DFT results

When Mn2PBr (P-6m2) is calculated with rev-vdW-DF2, the volume is 21.1 Å^3/atom.
We ran PW91 on CdZnSnO4 (Pmc2_1, #26) (at 4 GPa) and found that its volume is 12.0 Å^3/atom.
When MgLu2In (Fm-3m, #225) is calculated with PBEsol, the volume is 23.8 Å^3/atom.
We ran PBE+U on Gd3AgSnTe7 (P6_3, #173) and found that its volume is 31.2 Å^3/atom.
When In2AlP2As (P3m1, #156) (at 2 GPa) is calculated with MACE-MPA-0 (machine-learned potential), the volume is 24.8 Å^3/atom.
We ran MACE-MPA-0+D3(BJ) (machine-learned potential) on ordered WS1.5Te0.5 (Imm2, #44) and found that its volume is 19.6 Å^3/atom.
When VW3S8 (Pmm2, #25) (at 8 GPa) is calculated with PBE+D3(BJ), the volume is 15.5 Å^3/atom.
We ran PET-OMat-S (machine-learned potential) on FeCoB2 (P21/m) (+0.8% biaxial strain in the (001) plane) and found that its volume is 7.9 Å^3/atom.